First-principles data

clean (0001) face of Al₂O₃ in the alpha phase, surface O atom (bonded to 2 Al, and to Si of the adsorbate; 0.2 Å above the adsorbate-free surface's top heavy atom; one of 2 alike) beside the adsorbed product of the step SiCl3* → SiCl2* + Cl* (earlier: Si2Cl6 dissociates at its bond to SiCl3; SiCl3 = trichlorosilyl), adsorbed at an areal density of 0.73/nm²
functional: r2SCAN+rVV10
remark: the product may have lower forms
length of the shortest oxygen–aluminum bond: 1.89 Å
max. O-Al bond distance: 2.04 Å
oxygen–silicon bond distance to the adsorbate: 1.64 Å